Computed values

Formula  Space group  Theory  Remark  Result
Sc7B10S2  P-6m2  r2SCAN meta-GGA  -  average volume per atom 11.5 Å3/atom
cubic Cs4Rb4Au7Br  P-43m, No. 215  the Wannier-Mott model (on r2SCAN's masses and permittivity)  by the Wannier-Mott model  calculated exciton binding energy included in the optical gap 0.09 eV
cubic AgCd4P11  F-43m, No. 216  r2SCAN+rVV10  -  mass per unit volume 4.25 g/cm3; formation energy with respect to competing phases 138 meV per atom; cohesive energy (E_coh) 2.99 eV atom⁻¹
orthorhombic RbNiO2  Pbca, No. 61  r2SCAN+U  -  calculated direct band gap 1.79 eV